formula & symmetry & method & electronic density of states near the Fermi level (within about 0.2 eV) [states/eV per atom] \\
\hline
Ta$_{3}$Ru$_{2}$W & P4/mmm & DFT (LDA) & 0.657 \\